Formula; Space group; Case; Method; Heat of formation [eV per atom]; expt.
Na2Co5O10; C2/m, #12; -; r2SCAN+U; -1.26; -
Ca2P3Cl; C2/c, #15; -; r2SCANh; -1.28; -
α-lithium aluminium hydride; -; -; r²SCAN; -0.20; formation enthalpy = -116.3 kJ/mol (298.15 K)
Ba2SbTe; P2_1/c, #14; -; r²SCAN; -1.61; -
La2Co3; Cmce, #64; -; r²SCAN; -0.02; -
Ca2MoCl6; Pmma, #51; -; r2SCAN+U+rVV10; -2.08; -
Rb3IrO2; P42/mnm; -; r²SCAN; -1.02; -
K2SrSn4; R3m; -; GGA-PBE; -0.34; -
SbPO4; I41; -; r2SCAN+D4; -1.95; -
Sr3Mn2Sb2Te2; R-3m, #166; -; r²SCAN; -1.28; -
cubic YHO; F-43m; -; GGA-PBE; -2.28; -
Ta4CrB3; I4/mcm, #140; -; r²SCAN; -0.67; -
α-cesium hydrogen difluoride; I4/mcm, #140; -; r²SCAN; -2.41; formation enthalpy = -923.8 kJ/mol (single crystal, 298 K)
Cs2NaVO4; P2_1/m, #11; -; r²SCAN; -2.38; -
Fe8Co2Be5Si5; I4/m, #87; no spin; r²SCAN; -0.21; -
BaSrGeO4; Pnma; -; r²SCAN; -2.74; -